Computed values

The band of the symmetric C-H stretch of CH3 bonded to Al and Si (one mode per cell) at the reacting site after the step SiMe3(NMe2) → SiMe3* + NMe2* on bare AlN(10-10) (computational cell 0.9 nm² in area) was studied in r2SCAN+rVV10 (remark: not checked against measurements; the product may have lower forms), where its infrared intensity (per cell, field normal to the surface) equals 2.8 km/mol.

Tricarbonyl(cycloheptatriene)molybdenum adsorbed on a full inhibitor layer of butanal (bound by butanal → C4H7O* + ½ H2; 5.9 per nm²), less one molecule per cell, on bare molybdenum(110) (1.54 nm² of surface per supercell) was studied in r2SCAN+rVV10 (remark: not checked against measurements), where its molecular adsorption energy (negative if bound) equals -0.66 eV.

Within HISS + one-dimensional multiphonon theory with HSE06 coupling, a N substitutional on O next to a H interstitial defect (N<sub>O</sub>–H<sub>i</sub>) in monoclinic hafnium(IV) oxide (O sublattice position coordinated by 3 Hf atoms, mean separation 2.08 Å, total spin magnetization 1 μB (charge state +3), 0 μB (charge state +2), metastable state of the +2 defect) (remark: one charge is never the lowest (negative U); it has rearranged away from the named sites; the pair isn't bound at some charges; the host also self-traps holes; the repulsion is overstated; such values missed their lab check badly, and real capture can be far faster) is found to have a direct multiphonon capture cross-section at 300 K (hole capture at charge +2) of 8.2e-22 cm².

The reaction Ru(tmm)(CO)3 → Ru(tmm)(CO)2* + CO (Ru(tmm)(CO)3 = tricarbonyl(trimethylenemethane)ruthenium) at a full inhibitor layer of tris(dimethylamino)(methyl)silane (bound by SiMe(NMe2)3 + H* → SiC5H15N2* + C2H7N; 1.4 per nm²), less one molecule per cell, on amorphous SiO<sub>2</sub> with 4.1 OH/nm² (1.45 nm² of surface per supercell) was studied in rev-vdW-DF2//r2SCAN+rVV10 (remark: not checked against measurements; one patch of a glass that a learned potential made; the slab has a lower form), where its reaction energy (from the separated reactants to the adsorbed products) equals 0.97 eV and its reaction energy (from the separated reactants to the separated products) equals 1.09 eV.

a free pair of neutral fluorine and lead atoms (lowest state found, impact parameter b = 0, vs. E<sub>cm</sub>) was studied in scalar-relativistic LDA (remark: not checked against measurements), where its distance of closest approach (at 300 eV) equals 0.742 Å, its distance of closest approach (at 1000 eV) equals 0.523 Å and its distance of closest approach (at 3000 eV) equals 0.3547 Å.

the reaction Ti(C6H6)2* → Ti(cyclo[CCHCHCHCHCH])(C6H6)* + H* on Si-terminated C54-TiSi2(111) was studied in RPBE//rev-vdW-DF2 (remark: the reactant is unbound in this method, so this means little), where its activation barrier from the adsorbed reactant equals 0.75 eV.

An In atom (bonded to 6 O; to 5 O without the defect; 3.58 Å from the defect) at interstitial H (charge -1; as a hydroxyl; nearest metals Ga at 2.3 Å, Ga at 2.5 Å, In at 2.7 Å, Ga at 2.9 Å and In at 3.1 Å) in In-Ga-O in the amorphous phase (In:Ga at. ratio 1:2) was studied in r2SCAN (remark: such values missed their lab check, which had only other elements; a learned potential made the glass; metals trap two of the electrons, and in HSE06 such forms are almost never as stable as charge +1), where its quadrupole coupling C_Q of ¹¹⁵In equals -282 MHz and its field-gradient asymmetry η equals 0.74.

Within r2SCAN-D4//PBE0-D3(BJ), the gas-phase reaction CH3NC(CH3)NCO → CH3NCCH2 + NHCO (remark: not checked against measurements) is found to have a reaction enthalpy at 298 K of 121.4 kJ/mol.

Within r2SCAN + transition-state theory, interstitial H in amorphous In-Ga-Zn-O with an In:Ga:Zn atomic ratio of 1:3:2 (N = 168 atoms, sample 8) (remark: a learned potential made the glass; the activation energy is too high, to judge by measurements) is found to have an activation energy of the defect's diffusivity (charge +1, 100 to 400 °C) of 1.15 eV and a log10 of the diffusivity's Arrhenius prefactor in cm²/s (charge +1, 100 to 400 °C) of -1.5.

Within PBE0-D3(BJ)//ωB97X-D3(BJ), the gas-phase dissociative ionization e⁻ + Si(CH2SiMe3)(OMe)3 → Si(OMe)3⁺ + CH2SiMe3 + 2 e⁻ (remark: not checked against measurements) is found to have a thermochemical threshold energy at 0 K of 10.23 eV.

the reaction Ti(CH3)2Cp2* → Ti(cyclo[CCHCHCHCH])(CH3)2(Cp)* + H* on Al-terminated Al3Ti(110) precovered with 2.7 CH3CH(CH2)CH3 per nm² (1.87 nm² cell) was studied in r2SCAN+rVV10//rev-vdW-DF2 (remark: the same calculation in rev-vdW-DF2 missed its lab check on clean surfaces' barriers; the barrier may be too high, as the path starts above the reactants' lowest state; the clean surface's value is doubtful), where its energy of the transition state less that on the clean surface, both relative to the gas equals 0.10 eV.

gaseous TaCl5(PMe3) (name: pentachloro(trimethylphosphine)tantalum) was studied in binary-encounter-Bethe (BEB) theory on Hartree-Fock orbitals with an ωB97M-V threshold (remark: not checked against measurements; Hartree-Fock's electronic state may differ from DFT's), where its peak total electron-impact ionization cross section equals 30.2 Å² and its electron energy at the peak of the ionization cross section equals 72 eV.

Within ωB97M-V//r2SCAN+rVV10 with a CCSD(T) cluster correction, the etch step (*Si)SiHF2 + HF(g) + H2O(g) → *SiH + H2O(g) + SiHF3(g) (HF breaking the last Si-Si back bond, with H2O as the proton's relay) on Si(111) capped by a monolayer of H, one on each topmost Si (periodic surface cell, 1.15 nm² in area) (remark: r2SCAN+rVV10 missed its lab check on barriers) is found to have an activation barrier (from the adsorbed state) of 1.31 eV, a transition-state energy (relative to the separated reactants) of 0.53 eV and a reverse barrier (from the adsorbed products) of 2.34 eV.

gas-phase dissociative attachment (e + Y(SH)<sub>2</sub> → SH + Y(SH)⁻) was studied in B2GP-PLYP-D3(BJ)//ωB97X-D3(BJ) (remark: not checked against measurements; spin-contaminated), where its thermochemical threshold energy at 0 K equals 3.23 eV.

Within binary-encounter-Bethe (BEB) theory on Hartree-Fock orbitals with an ωB97M-V threshold, gaseous Mo(CO)(NO) (name: carbonyl(nitrosyl)molybdenum) (remark: not checked against measurements; its ionization threshold is unsure; Hartree-Fock's electronic state may differ from DFT's; a ground state's spin is unsure) is found to have a total electron-impact ionization cross section at 8 eV of 0.0875 Å², a total electron-impact ionization cross section at 10 eV of 0.369 Å², a total electron-impact ionization cross section at 12 eV of 1.04 Å², a total electron-impact ionization cross section at 15 eV of 2.09 Å², a total electron-impact ionization cross section at 20 eV of 4.04 Å² and a total electron-impact ionization cross section at 30 eV of 7.14 Å².

A suspended (111)-oriented film, 0.71 nm in thickness, of gold (Au) (Fm-3m) (number of atomic layers: 3, T: 300 K, transport axis: [10-1]) was studied in PBEsol on rescaled r2SCAN geometries (remark: not checked against measurements), where its ballistic conductance per width (Fermi level shifted by -0.2 eV) equals 8.44 G₀/nm, its ballistic conductance per width (Fermi level shifted by -0.1 eV) equals 8.90 G₀/nm, its ballistic conductance per width (Fermi level shifted by +0.1 eV) equals 9.19 G₀/nm and its ballistic conductance per width (Fermi level shifted by +0.2 eV) equals 9.16 G₀/nm.